[DFT-r2SCAN] Tl2In3Cl2Br3 in Cm (remark: doubtful): electron effective mass = 0.31 m_e
[DFT-PBEsol] Al3Ga2P3As2 in Imm2, #44 (remark: doubtful): electron effective mass = 0.36 m_e
[DFT-r2SCAN] InGa5AlAs7 in R3m: electron effective mass = 0.05 m_e
[DFT-HSE06] Mn6CoMg3O16 in P3m1, #156 (remark: not the ground state): electron effective mass = 0.96 m_e
[DFT (LDA)] Al3InP3Sb in Pmm2, #25 (remark: doubtful): electron effective mass = 0.29 m_e
[DFT-r2SCAN] InGa2Al3As4BiSb in Cm, #8 (remark: doubtful: the gap is so narrow that the bands may be inverted): electron effective mass = 0.07 m_e
[WC] SnRbAs in P3m1, #156: electron effective mass = 0.15 m_e
[optPBE-vdW] CaTlInBr2Cl2 in Cm: electron effective mass = 0.61 m_e
[mBJ] SrCF in C2/m, #12: electron effective mass = 1.05 m_e
[DFT-r2SCAN] SnIr3Ti3Li3Si2 in Imm2, #44 (remark: doubtful): electron effective mass = 0.77 m_e
[DFT-r2SCAN] CaGeTeSe in P2/m, #10: electron effective mass = 0.24 m_e
[DFT-r2SCAN] AlGaAu2O4 in Pnnm, #58: electron effective mass = 0.47 m_e
[DFT-r2SCAN] Ba3SrCa4Sn4 in Pm: electron effective mass = 0.27 m_e
[DFT-r2SCAN] SrAg2Se2 in P-3m1: electron effective mass = 0.14 m_e
[BEEF-vdW] AlBa2O3Cl in P4/nmm, #129: electron effective mass = 0.49 m_e
[DFT-PBEsol] BeLi2SiTe4 in I-4: electron effective mass = 0.56 m_e